Compound  Space group  Case  Method  Remark  Result
β-silicon nitride  -  Ta at an interstitial site (Ta_{i}), charge +2, spin 3/2, about S6 symmetry, nucleus: N with 3 Si at 1.72 to 1.74 Å, 3.28 Å from the atom with the most spin, mean of 6 alike  PBEsol on HSE06 geometries  -  ¹⁴N isotropic hyperfine coupling constant 1.62 MHz; b(¹⁴N) in A∥ = a + 2b 0.48 MHz; CQ(¹⁴N) -2.11 MHz; spin-up minus spin-down electron count in the atom's Voronoi cell 0.039 electrons
wurtzite aluminum nitride  P6_3mc, #186  N antisite on the Al site (N_{Al}), charge -2, spin 1, about Cs symmetry, nucleus: N with 3 Al at 1.79 to 1.80 Å, 2.76 Å from the atom with the most spin, mean of 2 alike  DFT-HSE06  -  ¹⁴N isotropic hyperfine coupling constant 5.94 MHz; b(¹⁴N) in A∥ = a + 2b 1.48 MHz; CQ(¹⁴N) -0.45 MHz; ηQ 0.63; spin-up minus spin-down electron count in the atom's Voronoi cell 0.053 electrons; atomic s spin population ρs (PAW sphere) 0.005 electrons
wurtzite gallium nitride  -  Co at an interstitial site (Co_{i}), charge +2, spin 3/2, about C3v symmetry, nucleus: N with 4 Ga at 2.00 to 2.09 Å and 1 Co at 2.04 Å, 2.04 Å from the atom with the most spin, mean of 3 alike  r2SCAN on HSE06 geometries  in a test radical the isotropic part was over 25% off the all-electron value  ¹⁴N isotropic hyperfine coupling constant 7.76 MHz; b(¹⁴N) in A∥ = a + 2b 1.04 MHz